First-principles data

rock-salt MgO(100) covered by cubic InSb(100) by r2SCAN+rVV10 -> separation work 0.455 J m-2, closest atomic contact across the interface 2.35 Å, interfacial dipole 1.37 eV
P-62m SrP(10-10) on I4/mmm Ba2SnO4(001) by r2SCAN+rVV10 with HSE06 band edges -> valence band offset (film relative to the substrate) 2.86 eV, conduction band offset (film relative to the substrate) -0.424 eV
rhombohedral Al2O3(0001) covered by rhombohedral RbTbSe2(0001), coincidence cell 2 by r2SCAN+rVV10 with HSE06 band edges (remark: 4f levels left out) -> valence band offset (film relative to the substrate) 4.56 eV, conduction band offset (film relative to the substrate) -1.09 eV
cubic SrO(100) covered by tetragonal AlGaAs2(001) [zincblende (100)] by r2SCAN+rVV10 -> separation work 0.880 J m-2, closest atomic contact across the interface 1.92 Å, interfacial dipole 3.02 eV
P4/nmm PrOI(001) on F-43m AlAs(110) by r2SCAN+rVV10 -> separation work 0.168 J m-2, closest atomic contact across the interface 3.80 Å, interfacial dipole -0.0777 eV
K–BP(110) interface by DFT-r2SCAN -> interfacial energy 0.938 J m-2
monoclinic Nb2Se(001) covered by cubic TiN(100) by r2SCAN+rVV10 -> separation work 1.16 J m-2, closest atomic contact across the interface 2.28 Å, contact potential difference -0.746 eV
Fm-3m YSb(100) on P-3m1 Co2AlSi2(11-20) by r2SCAN+rVV10 -> separation work 1.98 J m-2, closest atomic contact across the interface 2.64 Å, contact potential difference -0.913 eV
P42/mnm TaO2(100) on Fm-3m Pt(111) by r2SCAN+rVV10 -> separation work 2.30 J m-2, closest atomic contact across the interface 2.71 Å, contact potential difference -1.37 eV
rock-salt HoN(100) covered by monoclinic HfS3(001) by r2SCAN+rVV10 -> separation work 0.638 J m-2, closest atomic contact across the interface 3.02 Å, interfacial dipole 1.07 eV
rock-salt MgO(100) covered by tetragonal BaZrN2(001) by r2SCAN+rVV10 with HSE06 band edges -> valence band offset (film relative to the substrate) 1.75 eV, conduction band offset (film relative to the substrate) -2.96 eV
cubic SrN2O6(100) covered by orthorhombic MoO3(100) by r2SCAN+rVV10 -> separation work 0.209 J m-2, closest atomic contact across the interface 2.51 Å, interfacial dipole -0.790 eV
2D heterostructure MoSSe/Mo0.5W0.5S2 by r2SCAN+rVV10 with HSE06 band edges -> conduction band offset (top layer relative to the bottom layer) 0.338 eV
bilayer of HfGeTe4 by r2SCAN+rVV10 (remark: this method failed a lab check: work of separation) -> interfacial work of separation 0.356 J m-2
F-43m GaP(110) on P21/m HfSe3(001), fit 2 by r2SCAN+rVV10 with HSE06 band edges -> valence band offset (film relative to the substrate) 0.0753 eV, conduction band offset (film relative to the substrate) 1.46 eV
CdGe2P4Zn [I-4, No. 82] by an estimate of the branch point (r2SCAN) -> EBP − E_VBM 0.24 eV